Q: What does r2SCAN+rVV10 give for zinc blende Al0.75Sc0.25N doped with Zr on 18.8% of cation sites, charge-compensated by cation vacancies on 6.25% of cation sites (zero external stress, random alloy modelled by one Al24Sc12Zr9N48 SQS) (remark: not checked against measurements)?
A: The relative energy with respect to the wurtzite phase is 155.8 meV per formula unit.

Q: What does HSE06 on r2SCAN+rVV10 geometries give for Sc-substituted GaN in the zinc blende structure, with a Sc cation site fraction of 16.7% (zero external stress, random alloy modelled by one Ga40Sc8N48 SQS) (remark: not checked against measurements)?
A: The relative energy with respect to the wurtzite phase is 39.5 meV per formula unit.

Q: What does r2SCAN meta-GGA give for Mg-substituted ZnO in the zinc blende structure, with a Mg cation site fraction of 50% (zero external stress, random alloy modelled by one Zn24Mg24O48 SQS) (remark: not checked against measurements)?
A: The relative energy with respect to the wurtzite phase is 36.4 meV per formula unit.

Q: What does r2SCAN meta-GGA give for planar-constrained hexagonal h-AlN with 16.7% of the cations replaced by Dy (zero external stress, random alloy modelled by one Al40Dy8N48 SQS) (remark: not checked against measurements)?
A: The relative energy with respect to the wurtzite phase is 256.5 meV per formula unit.

Q: What does r2SCAN+rVV10 give for B3 (zinc blende) Al0.75Sc0.25N containing 12.5 at.% substitutional Mg (cation-site basis) and 4.17% compensating V_N (N-site basis) (zero external stress, random alloy modelled by one Al30Sc12Mg6N46 SQS) (remark: not checked against measurements)?
A: The relative energy with respect to the wurtzite phase is 116.2 meV per formula unit.

Task: estimate the r2SCAN meta-GGA result for zinc blende AlN with Mg on 12.5% of the cation sites and Mo on 4.17% of the cation sites (stress-free, one quasi-random Al40Mg6Mo2N48 cell) (remark: not checked against measurements).
Answer: relative energy with respect to the wurtzite phase 53.4 meV per formula unit

Q: What does r2SCAN meta-GGA give for zinc blende Al0.75Sc0.25N with In on 12.5% of the cation sites (stress-free, one quasi-random Al30Sc12In6N48 cell) (remark: not checked against measurements)?
A: The relative energy with respect to the wurtzite phase is 84.7 meV per formula unit.

Task: estimate the r2SCAN meta-GGA result for (Zn, Hf) co-doped layered hexagonal GaN with 4.17% Zn and 4.17% Hf on the cation sites, layers held flat (zero external stress, random alloy modelled by one Ga44Zn2Hf2N48 SQS) (remark: not checked against measurements).
Answer: relative energy with respect to the wurtzite phase 435.3 meV per formula unit

Task: estimate the r2SCAN meta-GGA result for sphalerite-structure Al0.83Sc0.17N substituted with oxygen on 6.25% of the anion sites and compensating metal vacancies on 2.08% of the cation sites (zero external stress, random alloy modelled by one Al39Sc8N45O3 SQS) (remark: not checked against measurements).
Answer: relative energy with respect to the wurtzite phase 73.0 meV per formula unit

Task: estimate the HSE06 on r2SCAN+rVV10 geometries result for Sb-substituted AlN in the zinc blende structure, with a Sb cation site fraction of 16.7% (zero external stress, random alloy modelled by one Al40Sb8N48 SQS) (remark: not checked against measurements).
Answer: relative energy with respect to the wurtzite phase 22.2 meV per formula unit

Task: estimate the r2SCAN+rVV10 result for Mg-substituted ZnO in the zinc blende structure, with a Mg cation site fraction of 50% (zero external stress, random alloy modelled by one Zn24Mg24O48 SQS) (remark: not checked against measurements).
Answer: relative energy with respect to the wurtzite phase 36.1 meV per formula unit

Task: estimate the DFT-LDA result for layered hexagonal (held flat) GaN with Dy on 33.3% of the cation sites (stress-free, one quasi-random Ga32Dy16N48 cell) (remark: not checked against measurements).
Answer: relative energy with respect to the wurtzite phase 246.9 meV per formula unit

Q: What does r2SCAN+rVV10 give for B1-phase AlN with Ca occupying 25% and Zr occupying 25% of cation sites (zero external stress, random alloy modelled by one Al24Ca12Zr12N48 SQS) (remark: this method missed its lab check)?
A: The relative energy with respect to the wurtzite phase is 87.3 meV per formula unit.

Task: estimate the r2SCAN+rVV10 result for rock salt GaN (stress-free) (remark: this method missed its lab check).
Answer: relative energy with respect to the wurtzite phase 891.3 meV per formula unit

Q: What does DFT-LDA give for zinc blende GaN with Ca on 33.3% of the cation sites and Ta on 16.7% of the cation sites (stress-free, one quasi-random Ga24Ca16Ta8N48 cell) (remark: not checked against measurements)?
A: The relative energy with respect to the wurtzite phase is 57.7 meV per formula unit.

Task: estimate the HSE06 on r2SCAN+rVV10 geometries result for B-substituted AlN in the zinc blende structure, with a B cation site fraction of 8.33% (zero external stress, random alloy modelled by one Al44B4N48 SQS) (remark: not checked against measurements).
Answer: relative energy with respect to the wurtzite phase 49.5 meV per formula unit

Task: estimate the r2SCAN meta-GGA result for (Zn, Ta) co-doped layered hexagonal GaN with 4.17% Zn and 2.08% Ta on the cation sites, layers held flat (zero external stress, random alloy modelled by one Ga45Zn2TaN48 SQS) (remark: not checked against measurements).
Answer: relative energy with respect to the wurtzite phase 449.3 meV per formula unit

Q: What does DFT (PBEsol) give for (Li, Sc) co-doped layered hexagonal ZnO with 25% Li and 25% Sc on the cation sites, layers held flat (zero external stress, random alloy modelled by one Zn24Li12Sc12O48 SQS) (remark: not checked against measurements)?
A: The relative energy with respect to the wurtzite phase is 2.7 meV per formula unit.

Task: estimate the DFT (PBEsol) result for B1-phase GaN with Zn occupying 8.33% and Si occupying 8.33% of cation sites (zero external stress, random alloy modelled by one Ga40Zn4Si4N48 SQS) (remark: the same calculation in r2SCAN+rVV10 missed its lab check).
Answer: relative energy with respect to the wurtzite phase 798.7 meV per formula unit

Q: What does r2SCAN meta-GGA give for layered hexagonal (held flat) Zn0.67Mg0.33O with Sr on 8.33% of the cation sites (stress-free, one quasi-random Zn28Mg16Sr4O48 cell) (remark: not checked against measurements)?
A: The relative energy with respect to the wurtzite phase is 74.8 meV per formula unit.

Q: What does DFT-LDA give for planar-constrained hexagonal h-AlN with 4.17% of the cations replaced by Yb (zero external stress, random alloy modelled by one Al46Yb2N48 SQS) (remark: not checked against measurements)?
A: The relative energy with respect to the wurtzite phase is 175.9 meV per formula unit.

Task: estimate the HSE06 on r2SCAN+rVV10 geometries result for B3 (zinc blende) GaN containing 6.25 at.% substitutional Be (cation-site basis) and 2.08% compensating V_N (N-site basis) (zero external stress, random alloy modelled by one Ga45Be3N47 SQS) (remark: not checked against measurements).
Answer: relative energy with respect to the wurtzite phase 0.3 meV per formula unit

Q: What does DFT (PBEsol) give for planar-constrained hexagonal h-AlN with 8.33% of the cations replaced by B (zero external stress, random alloy modelled by one Al44B4N48 SQS) (remark: not checked against measurements)?
A: The relative energy with respect to the wurtzite phase is 243.8 meV per formula unit.

Q: What does DFT (PBEsol) give for Ca-doped rocksalt Al0.75Sc0.25N with 6.25% cation substitution and charge-compensating vacancies on 2.08% of the nitrogen sites (zero external stress, random alloy modelled by one Al33Sc12Ca3N47 SQS) (remark: the same calculation in r2SCAN+rVV10 missed its lab check)?
A: The relative energy with respect to the wurtzite phase is 69.5 meV per formula unit.

Task: estimate the r2SCAN+rVV10 result for NaCl-type AlN with Sc substituting 41.7% of the cations (zero external stress, random alloy modelled by one Al28Sc20N48 SQS) (remark: this method missed its lab check).
Answer: relative energy with respect to the wurtzite phase -33.3 meV per formula unit

Q: What does DFT (PBEsol) give for NaCl-type GaN with Sc substituting 25% of the cations (zero external stress, random alloy modelled by one Ga36Sc12N48 SQS) (remark: the same calculation in r2SCAN+rVV10 missed its lab check)?
A: The relative energy with respect to the wurtzite phase is 419.8 meV per formula unit.

Task: estimate the DFT-LDA result for Gd-substituted AlN in the zinc blende structure, with a Gd cation site fraction of 8.33% (zero external stress, random alloy modelled by one Al44Gd4N48 SQS) (remark: not checked against measurements).
Answer: relative energy with respect to the wurtzite phase 52.8 meV per formula unit

Task: estimate the DFT-LDA result for planar-constrained hexagonal h-AlN with 2.08% of the cations replaced by B (zero external stress, random alloy modelled by one Al47BN48 SQS) (remark: not checked against measurements).
Answer: relative energy with respect to the wurtzite phase 202.5 meV per formula unit

Task: estimate the r2SCAN+rVV10 result for NaCl-type Al0.83Sc0.17N with Gd substituting 12.5% of the cations (zero external stress, random alloy modelled by one Al34Sc8Gd6N48 SQS) (remark: this method missed its lab check).
Answer: relative energy with respect to the wurtzite phase 261.7 meV per formula unit

Task: estimate the DFT-LDA result for layered hexagonal AlN constrained to remain unbuckled with Sc/(total cations) = 50% and the dopants filling entire cation rows along the c direction (σ = 0, Al24Sc24N48 supercell) (remark: not checked against measurements).
Answer: relative energy with respect to the wurtzite phase 8.4 meV per formula unit

Task: estimate the r2SCAN+rVV10 result for rock salt ZnO with Mg on 33.3% of the cation sites (stress-free, one quasi-random Zn32Mg16O48 cell) (remark: this method missed its lab check).
Answer: relative energy with respect to the wurtzite phase 15.5 meV per formula unit

Q: What does HSE06 on r2SCAN+rVV10 geometries give for B3 (zinc blende) Al0.67Sc0.33N containing 12.5 at.% substitutional Be (cation-site basis) and 4.17% compensating V_N (N-site basis) (zero external stress, random alloy modelled by one Al26Sc16Be6N46 SQS) (remark: not checked against measurements)?
A: The relative energy with respect to the wurtzite phase is 101.8 meV per formula unit.